Calculations on monoclinic Bi2STe2 (space group #11) with r2SCAN+rVV10 yield an average on-site harmonic force constant for bismuth of 73 N/m, an average on-site harmonic force constant for tellurium of 62 N/m and an average on-site harmonic force constant for sulfur of 80 N/m.
With r2SCAN, we obtain for orthorhombic AgInS4Sn (space group #74) (600 K) a κ_L of 1.1 W/m-K, a phonon thermal conductivity of the isotopically pure crystal of 1.1 W/m-K, a κ_L at 100 nm grain size of 0.91 W/m-K, a lattice contribution to the thermal diffusivity of 0.64 mm²/s, a ρc_v of 1.79 MJ/(m³ K) and an anharmonic linewidth/frequency (heat-capacity-weighted, %) of 6.8.
Calculations on monoclinic O6Sb2U (space group #12) (300 K) with r2SCAN+rVV10 yield a 50% thermal conductivity accumulation frequency at 100 nm grain size of 70 1/cm and a 90% thermal conductivity accumulation frequency at 100 nm grain size of 341 1/cm.
Calculations on positive charge carriers (holes) in rhombohedral Ba3O12Sb2SrY2 (space group #146) with HSE06 + spin-orbit coupling yield a thermoelectric power at 300 K and a carrier density of 1e+18 cm⁻³ of 752 μV/K, a thermoelectric power at 300 K and a carrier density of 1e+19 cm⁻³ of 554 μV/K, a thermoelectric power at 300 K and a carrier density of 1e+20 cm⁻³ of 355 μV/K and a thermoelectric power at 300 K and a carrier density of 1e+21 cm⁻³ of 154 μV/K.